First-principles data

With r²SCAN with HSE06 band edges + a polaron self-interaction correction, we obtain for an Y substitutional on Hf in o-hafnium dioxide (space group Pca21) (remark: a charge may not be stable; such peaks were too low in GaN; this method missed its lab check on levels) a peak photon energy emitted if electron capture by the 0 charge state is radiative of 4.17 eV. Calculations on a Mo interstitial defect in ordered In0.75Al0.25As (space group P-43m) (ordered alloy) with r²SCAN+rVV10 with HSE06 band edges (remark: a lower state may be missing; a charge may not be stable; an unsure finite-size correction; such peaks were too low in GaN) yield a peak photon energy emitted if electron capture by the +3 charge state is radiative of 0.70 eV. With r²SCAN with HSE06 band edges, we obtain for a Ru substitutional on Li in rhombohedral LN (space group R3c) (remark: such peaks were too low in GaN) a luminescence band maximum for radiative capture of a hole by the defect with charge +2 of 1.76 eV. With r²SCAN with HSE06 band edges, we obtain for Cr on Zn's site in zinc-blende ZnSe (space group F-43m) (remark: such peaks were too low in GaN; this method missed its lab check on levels) a peak photon energy emitted if electron capture by the +1 charge state is radiative of 1.31 eV.